According to HISS, Na at an interstitial site (Na_{i}) in α-quartz silica [P3221] (net magnetization 0 μB (q = +1), 1 μB (q = 0)) (remark: one charge is never the lowest (negative U); one vibration describes it poorly; from an extrapolated curve; such barriers missed their lab check, and real ones can be far lower) has a classical electron-capture energy barrier from the crossing of the configuration-coordinate curves, initial charge +1 of 0.64 eV, a Marcus activation energy for electron capture by the defect in charge state +1 of 0.56 eV and a Marcus activation energy for hole capture by the defect in charge state 0 of 1.69 eV.
At the DD-r2SCAN level, interstitial Li in monoclinic HfO2 [P21/c] (net spin 0 μB at charge +1 and 1 μB at charge 0) (remark: one charge is never the lowest (negative U); from an extrapolated curve; such barriers missed their lab check, and real ones can be far lower) shows a classical electron-capture energy barrier from the crossing of the configuration-coordinate curves, initial charge +1 of 0.02 eV and a Marcus activation energy for electron capture by the defect in charge state +1 of 0.03 eV.
According to DFT-HSE06, Re at the Ga position (Re_{Ga}) in IGZO (InGaZnO4) [P2/m] (ordered-cation model, N↑ − N↓ equivalent to 1 μB at q = +3 and 2 μB at q = +2) (remark: such barriers missed their lab check, and real ones can be far lower) has a classical electron-capture energy barrier from the crossing of the configuration-coordinate curves, initial charge +3 of 0.16 eV, a Marcus activation energy for electron capture by the defect in charge state +3 of 0.18 eV and a Marcus activation energy for hole capture by the defect in charge state +2 of 0.01 eV.
According to DFT-r2SCAN, Ge on N's site in beta-Si3N4 [P63/m] (on the N site with 3 Si neighbours at a mean 1.74 Å, net spin 0 μB at charge +3 and 1 μB at charge +2, in a metastable form at charge +2) (remark: it has rearranged away from the named sites; one charge is never the lowest (negative U); such barriers missed their lab check, and real ones can be far lower) has a hole capture barrier Eb (classical, CCD, initial charge state q = +2) of 0.10 eV and a Marcus activation energy for hole capture by the defect in charge state +2 of 0.10 eV.
At the DFT-r2SCAN level, C at an interstitial site (C_{i}) in monoclinic gallium oxide (net magnetization 0 μB (q = +4), 1 μB (q = +3)) (remark: one charge is never the lowest (negative U); the host also self-traps holes; such barriers missed their lab check, and real ones can be far lower) shows a hole capture barrier Eb (classical, CCD, initial charge state q = +3) of 0.02 eV.
At the DFT-r2SCAN level, F at the N position (F_{N}) in gallium nitride (GaN) (net magnetization 1 μB (q = +1), 0 μB (q = 0)) (remark: one charge is never the lowest (negative U); such barriers missed their lab check, and real ones can be far lower) shows a classical electron-capture energy barrier from the crossing of the configuration-coordinate curves, initial charge +1 of 0.08 eV, a Marcus activation energy for electron capture by the defect in charge state +1 of 0.07 eV, a hole capture barrier Eb (classical, CCD, initial charge state q = 0) of 0.16 eV and a Marcus activation energy for hole capture by the defect in charge state 0 of 0.21 eV.
According to DFT-HSE06, Fe at an interstitial site (Fe_{i}) in 4H-silicon carbide (total magnetization (μB): 2 for q = +2, 3 for q = +1, metastable minimum for q = +2) (remark: a lower electronic state was found; such barriers missed their lab check, and real ones can be far lower) has a hole capture barrier Eb (classical, CCD, initial charge state q = +1) of 0.01 eV and a Marcus activation energy for hole capture by the defect in charge state +1 of 0.01 eV.
At the DFT-HSE06 level, the complex formed by a Ge-site vacancy and B at the Si position (V_{Ge}–B_{Si}) in zinc-blende Si0.5Ge0.5 (ordered alloy, total magnetic moment 0 μB for q = -1 and 1 μB for q = -2) (remark: the same atoms are lower as another defect; the spin is unsure; the pair isn't bound at some charges; the carrier changes its orbital on the way; such barriers missed their lab check, and real ones can be far lower) shows a classical electron-capture energy barrier from the crossing of the configuration-coordinate curves, initial charge -1 of 0.01 eV and a Marcus activation energy for electron capture by the defect in charge state -1 of 0.01 eV.
At the HISS level, the complex formed by Te at a substitutional site and Au at a substitutional site (Te_{Si}–Au_{Si}) in silicon (Si) (net magnetization 2 μB (q = +1), 1 μB (q = 0)) (remark: the spin is unsure; from an extrapolated curve; such barriers missed their lab check, and real ones can be far lower) shows a classical electron-capture energy barrier from the crossing of the configuration-coordinate curves, initial charge +1 of 0.62 eV and a hole capture barrier Eb (classical, CCD, initial charge state q = 0) of 0.32 eV.